DFT-PBEsol run on Nb₂MoAl₉ (#12), neutral Mo_Al defect (site 3 of 5), 36-atom cell, μi = μi(pure element) finished: defect formation energy = 1.83 eV
DFT-r2SCAN run on TiMo3S6Se2 (Pmm2), neutral Se vacancy, 48-atom cell finished: density of states within about 0.4 eV of the Fermi level = 0.350 states/eV per atom
DFT-r2SCAN run on Ta2GaC MAX phase (P63/mmc), La substituting for Ta, 1 in 16 finished: lattice constant a = 3.150 Å, lattice constant c = 13.68 Å, mean distance from the doped site to its 3 nearest neighbours = 2.520 Å, change in volume per atom = 3.704 %
DFT-HSE06 run on Fr₂TaCl₆ (#225) finished: density of states within about 0.4 eV of the Fermi level = 0.833 states/eV per atom
TM run on TaFe (#221), Nb_Ta defect, substituted fraction x = 1/16 (remark: doubtful: it includes the strain energy of another functional's geometry) finished: substitution energy = 0.22 eV
DFT-r2SCAN run on IrF₃ (iridium(III) fluoride) (#167), (101̄0)-oriented surface, 7.1 Å thick layer finished: calculated smallest direct gap = 0.393 eV
DFT-HSE06 run on ZrTi₂N (#65), neutral V_Zr defect, 36 atoms/cell finished: density of states within about 0.4 eV of the Fermi level = 0.447 states/eV per atom
vdW-DF2 run on Sr2Bi2O2Te3 (C2/m), (010) surface, 4.2 Å film finished: calculated band gap = 1.51 eV